Simulation summary

r2SCAN meta-GGA gives rocksaline MgMoN2 a density of 6.34 g/cm³ and an energy above competing phases of -211 meV/atom. r2SCAN meta-GGA predicts that intermetallic Ba5Ag2Bi [I4/mcm] has a density of 5.59 g/cm³, an energy above competing phases of 24 meV/atom, a cohesive energy of 2.77 eV/atom and a states at Fermi level of 0.54 per eV per atom. r2SCAN meta-GGA predicts that intermetallic K2Au7Cd12 [P-6] has a density of 9.76 g/cm³, an energy above competing phases of 9 meV/atom, a cohesive energy of 2.07 eV/atom and a states at Fermi level of 0.40 per eV per atom. r2SCAN+U predicts that orthorhombic Ni3(AsO4)2 has a density of 5.52 g/cm³ and an energy above competing phases of -25 meV/atom. Measurements on Ni3(AsO4)2 (xanthiosite, P21/c) find a density of 5.388 g/cm³ (X-ray density). r2SCAN meta-GGA gives Cu2SnO3 [Cmc21] a density of 5.86 g/cm³, an energy above competing phases of 317 meV/atom and a cohesive energy of 4.14 eV/atom. r2SCAN+rVV10 gives 3R-LaCuO2 a density of 5.43 g/cm³, an energy above competing phases of 56 meV/atom and a cohesive energy of 6.02 eV/atom. r2SCAN meta-GGA gives Zn4BeS5 (zinc beryllium sulfide) [I-4m2] a density of 3.87 g/cm³, an energy above competing phases of 21 meV/atom and a cohesive energy of 3.44 eV/atom. r2SCAN meta-GGA gives Sc6Ni16Si7 (scandium nickel silicide) [Fm-3m] a density of 6.38 g/cm³, an energy above competing phases of -51 meV/atom, a cohesive energy of 5.29 eV/atom and a states at Fermi level of 0.66 per eV per atom. r2SCAN+rVV10 predicts that Mg4MnS5 (magnesium manganese sulfide) [I-4] has a density of 2.32 g/cm³, an energy above competing phases of 57 meV/atom and a cohesive energy of 4.13 eV/atom. DFT (PBEsol) predicts that Zr3SnO8 (zirconium tin oxide) [P2] has a density of 5.93 g/cm³ and an energy above competing phases of 54 meV/atom. r2SCAN meta-GGA predicts that L10 PdCd has a density of 10.75 g/cm³, an energy above competing phases of -51 meV/atom, a cohesive energy of 3.05 eV/atom and a states at Fermi level of 0.23 per eV per atom. r2SCAN+rVV10 predicts that BaPdS2 (barium palladium sulfide) [Cmcm] has a density of 5.05 g/cm³, an energy above competing phases of 17 meV/atom and a cohesive energy of 4.63 eV/atom. r2SCAN+U gives Sr2FeTaO6 (strontium iron tantalum oxide) [P2_1/c] a density of 6.73 g/cm³ and an energy above competing phases of -48 meV/atom. r2SCAN meta-GGA predicts that SbO(PO4) [C2/c] has a density of 4.43 g/cm³, an energy above competing phases of -105 meV/atom and a cohesive energy of 4.82 eV/atom. r2SCAN meta-GGA predicts that Lu3S4 (lutetium sulfide) [I4/mmm] has a density of 7.10 g/cm³, an energy above competing phases of 40 meV/atom, a cohesive energy of 5.79 eV/atom and a states at Fermi level of 0.21 per eV per atom. r2SCAN+rVV10 gives Ag2InBSe4 [I-4] a density of 5.90 g/cm³, an energy above competing phases of 29 meV/atom and a cohesive energy of 3.57 eV/atom.